First-principles data

When Na$_3$Si$_5$B$_3$O$_{16}$ (space group P6$_3$, no. 173) is calculated with r2SCAN, the density is 2.80 g/cm³, the energy above competing phases is 26 meV/atom and the cohesive energy is 6.12 eV/atom.

We ran r2SCAN on NdIr$_3$B$_2$ (space group P6/mmm, no. 191) and found that its density is 15.00 g/cm³, its energy above competing phases is 30 meV/atom and its states at Fermi level is 0.37 per eV per atom.

We ran r2SCAN on PtAl$_{12}$ (space group Cmmm, no. 65) and found that its density is 4.05 g/cm³, its energy above competing phases is 42 meV/atom, its cohesive energy is 3.94 eV/atom and its states at Fermi level is 0.33 per eV per atom.

When GeS (space group Pca2$_1$, no. 29) is calculated with vdW-DF3-opt2, the density is 4.17 g/cm³ and the energy above competing phases is 33 meV/atom. In the lab, GeS (amorphous) shows a density of 3.31 g/cm³.

We ran r2SCAN+rVV10 on RhSeF (space group C2/m) and found that its density is 6.66 g/cm³, its energy above competing phases is 27 meV/atom and its cohesive energy is 4.25 eV/atom.

When La$_2$LuMg (space group Fm$\bar{3}$m, no. 225) is calculated with r2SCAN, the density is 6.16 g/cm³, the cohesive energy is 3.48 eV/atom and the states at Fermi level is 0.861 per eV per atom.

We ran PBE on BaY$_4$In$_3$Sn$_2$ (space group P4/mmm, no. 123) and found that its density is 6.20 g/cm³, its cohesive energy is 3.74 eV/atom and its states at Fermi level is 0.56 per eV per atom.

We ran r2SCAN+rVV10 on NaYCdF$_6$ (space group P3, no. 143) and found that its density is 5.29 g/cm³, its energy above competing phases is -4 meV/atom and its cohesive energy is 4.90 eV/atom.

We ran r2SCAN+rVV10 on AcThSi$_4$ (space group P6/mmm, no. 191) and found that its density is 7.26 g/cm³, its cohesive energy is 5.52 eV/atom and its states at Fermi level is 0.555 per eV per atom.

We ran r2SCAN+rVV10 on PaC (space group P4/mmm, no. 123) and found that its density is 10.61 g/cm³, its energy above competing phases is 390 meV/atom, its cohesive energy is 7.47 eV/atom and its states at Fermi level is 0.76 per eV per atom.

We ran r2SCAN on Pr$_4$Ir$_6$Ge$_{10}$H (space group P1, no. 1) (without spin polarization) and found that its density is 10.77 g/cm³ and its states at Fermi level is 0.362 per eV per atom.

When Nb2O4BrCl (space group Pmn21) is calculated with r2SCAN+rVV10, the density is 4.57 g/cm³, the energy above competing phases is 7 meV/atom and the cohesive energy is 5.91 eV/atom.

When CsCeTe$_4$ (space group P4/nbm, no. 125) is calculated with r2SCAN+rVV10, the density is 5.63 g/cm³, the energy above competing phases is 3 meV/atom and the cohesive energy is 3.68 eV/atom.

When Ir2P (space group Fm-3m) is calculated with PBE, the density is 15.83 g/cm³, the energy above competing phases is -27 meV/atom, the cohesive energy is 6.45 eV/atom and the states at Fermi level is 0.29 per eV per atom. Experiment gives Ir2P (Fm-3m) a density of 16.163 g/cm³ (x-ray).

When Na2IrB (space group P-3m1) is calculated with r2SCAN, the density is 5.22 g/cm³, the cohesive energy is 3.60 eV/atom and the states at Fermi level is 0.28 per eV per atom.

When BaY2NiO5 (space group Immm) is calculated with r2SCAN, the density is 6.15 g/cm³, the energy above competing phases is 12 meV/atom and the cohesive energy is 6.29 eV/atom.